DFT results

Within rev-vdW-DF2, SrAl<sub>2</sub>PtPb (Fmm2, #42) is found to have a mean density of states in a window of roughly ±0.4 eV centred on E<sub>F</sub> of 0.364 states/eV per atom.
VSe2 (Pbca) was studied in r2SCAN meta-GGA, where its mean density of states in a window of roughly ±0.4 eV centred on E<sub>F</sub> equals 0.568 states/eV per atom, its near-E<sub>F</sub> spin polarization equals 59.14 % and its largest atomic spin magnetic moment equals 1.680 μB.
Ta<sub>2</sub>Nb<sub>4</sub>C<sub>3</sub>N<sub>3</sub> (P3m1, #156) was studied in HSE06 hybrid DFT, where its mean density of states in a window of roughly ±0.4 eV centred on E<sub>F</sub> equals 0.316 states/eV per atom.
Hf2PdTe6 (R-3) was studied in DFT (PBEsol), where its mean density of states in a window of roughly ±0.4 eV centred on E<sub>F</sub> equals 0.525 states/eV per atom, its G<sub>VRH</sub> equals 10.06 GPa, its Hill Young's modulus E<sub>H</sub> equals 26.23 GPa, its max. Γ phonon freq. (computed cell) equals 179.5 cm^-1, its polycrystalline Poisson's ratio ν (Hill average) equals 0.303 and its longitudinal sound speed in the polycrystalline material equals 2.106 km/s.
Within HSE06 hybrid DFT, Hf<sub>3</sub>Ta<sub>2</sub>NbC<sub>6</sub> (P-3m1, #164) is found to have a mean density of states in a window of roughly ±0.4 eV centred on E<sub>F</sub> of 0.233 states/eV per atom.
Si2GeC (P-4m2) was studied in DFT (PBEsol), where its mean density of states in a window of roughly ±0.4 eV centred on E<sub>F</sub> equals 0.196 states/eV per atom.
Within vdW-DF-C09, La<sub>5</sub>PdSn<sub>2</sub> (I4/mmm, #139) is found to have a mean density of states in a window of roughly ±0.4 eV centred on E<sub>F</sub> of 1.030 states/eV per atom.
ZrTi<sub>3</sub>Ta<sub>4</sub>Si<sub>4</sub> (Amm2, #38) was studied in r2SCAN meta-GGA, where its mean density of states in a window of roughly ±0.4 eV centred on E<sub>F</sub> equals 0.535 states/eV per atom and its max. Γ phonon freq. (computed cell) equals 407.4 cm^-1.
Within DFT (PBEsol), Nb<sub>2</sub>MoIn<sub>9</sub> (Fmmm, #69) is found to have a mean density of states in a window of roughly ±0.4 eV centred on E<sub>F</sub> of 0.462 states/eV per atom, a near-E<sub>F</sub> spin polarization of 13.91 %, a G<sub>VRH</sub> of 31.25 GPa, a Hill Young's modulus E<sub>H</sub> of 85.38 GPa, a max. Γ phonon freq. (computed cell) of 192.3 cm^-1 and a largest atomic spin magnetic moment of 0.470 μB.
Within r2SCAN meta-GGA, AuAg2In (F222) is found to have a mean density of states in a window of roughly ±0.4 eV centred on E<sub>F</sub> of 0.290 states/eV per atom.
LaYSb (P4/nmm) was studied in DFT (PBEsol), where its mean density of states in a window of roughly ±0.4 eV centred on E<sub>F</sub> equals 1.142 states/eV per atom and its max. Γ phonon freq. (computed cell) equals 178.8 cm^-1.
Within DFT-LDA, GeAs2 (Pa-3) is found to have a mean density of states in a window of roughly ±0.4 eV centred on E<sub>F</sub> of 0.356 states/eV per atom.
Within DFT-LDA, Cr<sub>3</sub>WSb<sub>8</sub> (P422, #89) is found to have a mean density of states in a window of roughly ±0.4 eV centred on E<sub>F</sub> of 0.723 states/eV per atom, a near-E<sub>F</sub> spin polarization of 19.40 % and a largest atomic spin magnetic moment of 2.872 μB.
Mn<sub>3</sub>ZnO<sub>4</sub> (P-43m, #215) was studied in DFT-LDA (remark: not the ground state), where its mean density of states in a window of roughly ±0.4 eV centred on E<sub>F</sub> equals 0.388 states/eV per atom, its near-E<sub>F</sub> spin polarization equals 7.32 %, its largest atomic spin magnetic moment equals 4.315 μB and its formation energy referenced to the F-43m phases of ZnO and MnO equals 34.37 meV atom⁻¹.
Sn4SeTe7 (Cm) (on the lattice of Mo4SeTe7) was studied in rev-vdW-DF2, where its mean density of states in a window of roughly ±0.4 eV centred on E<sub>F</sub> equals 0.582 states/eV per atom.
Ca<sub>2</sub>Pt<sub>3</sub>Cu (R-3m, #166) was studied in HSE06 hybrid DFT, where its mean density of states in a window of roughly ±0.4 eV centred on E<sub>F</sub> equals 0.382 states/eV per atom.
LaPtInGa<sub>2</sub> (F222, #22) was studied in MS-PBEl, where its mean density of states in a window of roughly ±0.4 eV centred on E<sub>F</sub> equals 0.454 states/eV per atom.
Within AM05, Sr<sub>5</sub>CaAg<sub>4</sub>Zn<sub>2</sub> (C2/m, #12) (pressurized to 8 GPa) is found to have a mean density of states in a window of roughly ±0.4 eV centred on E<sub>F</sub> of 0.676 states/eV per atom.
ZrTiSi2 (Pmc21) was studied in r2SCAN meta-GGA, where its mean density of states in a window of roughly ±0.4 eV centred on E<sub>F</sub> equals 0.348 states/eV per atom.
Au<sub>4</sub>In<sub>7</sub>Pd (P-43m, #215) was studied in r2SCAN meta-GGA, where its mean density of states in a window of roughly ±0.4 eV centred on E<sub>F</sub> equals 0.394 states/eV per atom and its max. Γ phonon freq. (computed cell) equals 157.3 cm^-1.
PtPdS<sub>4</sub> (P2<sub>1</sub>/c, #14) (at the lattice parameters of PtPdSe<sub>4</sub>) was studied in optB86b-vdW, where its mean density of states in a window of roughly ±0.4 eV centred on E<sub>F</sub> equals 0.174 states/eV per atom.
HfVSn (I4/mmm, #139) was studied in r2SCAN meta-GGA, where its mean density of states in a window of roughly ±0.4 eV centred on E<sub>F</sub> equals 0.623 states/eV per atom.
Bi<sub>2</sub>Sn<sub>3</sub>Sb<sub>6</sub> (R3m, #160) was studied in HSE06 hybrid DFT, where its mean density of states in a window of roughly ±0.4 eV centred on E<sub>F</sub> equals 0.301 states/eV per atom.
Within DFT (PBEsol), Hf<sub>8</sub>Rh<sub>2</sub>AgAu (I4/mmm, #139) is found to have a mean density of states in a window of roughly ±0.4 eV centred on E<sub>F</sub> of 0.614 states/eV per atom.
Within r2SCAN meta-GGA, HfZrTi<sub>2</sub>Nb<sub>2</sub>N<sub>6</sub> (Amm2, #38) is found to have a mean density of states in a window of roughly ±0.4 eV centred on E<sub>F</sub> of 0.401 states/eV per atom and a max. Γ phonon freq. (computed cell) of 641.2 cm^-1.
TaMo2WN2 (P4mm) was studied in r2SCAN meta-GGA, where its mean density of states in a window of roughly ±0.4 eV centred on E<sub>F</sub> equals 0.334 states/eV per atom and its max. Γ phonon freq. (computed cell) equals 605.7 cm^-1.
Within DFT (PBEsol), Ti<sub>3</sub>Nb<sub>2</sub>Pd (P4/mmm, #123) is found to have a mean density of states in a window of roughly ±0.4 eV centred on E<sub>F</sub> of 1.237 states/eV per atom.
La<sub>2</sub>AgF<sub>8</sub> (C2/m, #12) was studied in optB88-vdW, where its mean density of states in a window of roughly ±0.4 eV centred on E<sub>F</sub> equals 0.251 states/eV per atom.
Within r²SCAN+SOC, Ti<sub>3</sub>As<sub>4</sub> (Pnma, #62) is found to have a mean density of states in a window of roughly ±0.4 eV centred on E<sub>F</sub> of 0.515 states/eV per atom.
Within r2SCAN meta-GGA, Cr<sub>4</sub>Te<sub>3</sub>Se<sub>5</sub> (R3, #146) is found to have a mean density of states in a window of roughly ±0.4 eV centred on E<sub>F</sub> of 0.557 states/eV per atom, a near-E<sub>F</sub> spin polarization of 10.65 %, a max. Γ phonon freq. (computed cell) of 247.3 cm^-1, a largest atomic spin magnetic moment of 3.139 μB and a formation energy referenced to the Pa-3 phases of CrSe<sub>2</sub> and CrTe<sub>2</sub> of 21.50 meV atom⁻¹.
Within HSE06 hybrid DFT, Nb6RhAu (Pm-3) is found to have a mean density of states in a window of roughly ±0.4 eV centred on E<sub>F</sub> of 0.719 states/eV per atom.
Ag<sub>5</sub>Sn (P2/m, #10) was studied in r2SCAN meta-GGA, where its mean density of states in a window of roughly ±0.4 eV centred on E<sub>F</sub> equals 0.287 states/eV per atom.